First-principles data

1. RbAlHf2S5O [Amm2]: SevenNet-l3i5 (machine-learned potential) volume 23.2 Å^3/atom
2. MoSe4Ta [P-6m2, hexagonal]: r²SCAN N(E) within ~0.2 eV of EF 0.399 states/eV per atom
3. BiSbTe3, 2D form: PBEsol lattice parameter a 4.287 Å, lattice parameter b 7.449 Å, mean nearest-neighbor separation 3.024 Å, height difference Δz between the highest and lowest atoms 7.468 Å, smallest first-neighbour distance of bismuth 3.042 Å, longest Bi–neighbour distance in the first coordination sphere 3.207 Å
4. Ge3Si [P-4m2, tetragonal], (001)-plane biaxial strain: -3%: PBEsol out-of-plane strain normal to (001) 2.276 %
5. half-Heusler GePtTi: PBEsol isotropic Poisson ratio (VRH) 0.330, polycrystalline longitudinal sound velocity 5.013 km s⁻¹, S-wave velocity of the polycrystalline material 2.526 km s⁻¹, θD from elastic constants 326.4 K
6. NbSSe, sheet, +3% biaxial strain in its plane: PBEsol N(E) within ~0.2 eV of EF 0.966 states/eV per atom, E(ε) − E(0) 22.64 meV/atom, mean in-plane 2D stress (positive = tensile) 3.672 N/m
7. BaGe2MnO7 [Cmcm, orthorhombic]: r²SCAN maximum local spin moment 2.520 μB
8. LiGa2 [Fm-3m], on the lattice of AuGa2: RPBE lowest zone-centre optic mode frequency (negative when imaginary) 76.22 cm^-1
9. AlAs6In5 [Cm, monoclinic], ε = -3% along [010], all other strain components zero: PBEsol E(ε) − E(0) 8.585 meV/atom, uniaxial stress σ (positive in tension) -3.259 GPa
10. Ge5Si3 [P3m1, trigonal], ε = -3.6% along [0001], all other strain components zero: r²SCAN calculated smallest valence-to-conduction band gap at the same k-point 0.305 eV
11. GeIr2Si [Pmn21, orthorhombic]: PW91 enthalpy of formation -0.42 eV per atom
12. Ga5In3N8 [Pm, monoclinic]: HSE06@PBE calculated smallest valence-to-conduction band gap at the same k-point 1.901 eV